| compound | space group | functional | remark | enthalpy of mixing ΔH_mix from the Cmcm end members SrBiCuS₂Se and SrBiCuS₂Te [meV per atom] |
|---|---|---|---|---|
| Sr₂Bi₂Cu₂S₄TeSe | Amm2 | HSE06 | doubtful: it includes the strain energy of another functional's geometry | 5.261 |